Computed values

According to r²SCAN+rVV10, the rhombohedral LaAlO3(01-12)/Bi2MoO6(100) interface has a minimum interfacial distance of 1.92 Å.